Calculated properties

## amorphous In94W6 oxide
r2SCAN with HSE06's shift results
remark: a learned potential made the glass
refractive index at 633 nm: 2.137

## amorphous Zn40Si36B24 oxide
r2SCAN with HSE06's shift results
remark: a learned potential made the glass
refractive index at 633 nm: 1.609

## melt-quenched amorphous Ga0.29Sn0.28In0.22Zn0.21O1.535
r2SCAN with HSE06's shift results
remark: a learned potential made the glass
refractive index at 633 nm: 2.033

## melt-quenched amorphous Si–N (58 at.% Si and 42 at.% N, 2.301 g/cc)
r2SCAN with HSE06's shift results
remark: a learned potential made the glass; this method failed a lab check: refractive index
refractive index at 633 nm: 2.821

## amorphous Si56N27C10H7 at 2.392 g/cm³
r2SCAN with HSE06's shift results
remark: a learned potential made the glass; this method failed a lab check: refractive index
refractive index at 633 nm: 2.926

## melt-quenched amorphous Si0.93O0.07 (2.376 g/cc)
r2SCAN with HSE06's shift results
remark: a learned potential made the glass; this method failed a lab check: refractive index
refractive index at 633 nm: 4.248

## amorphous Si62B22C10N6 at 2.080 g/cm³
r2SCAN with HSE06's shift results
remark: a learned potential made the glass; this method failed a lab check: refractive index
refractive index at 633 nm: 3.356

## amorphous Zn37Sn36In27 oxide
r2SCAN with HSE06's shift results
remark: a learned potential made the glass
refractive index at 633 nm: 2.101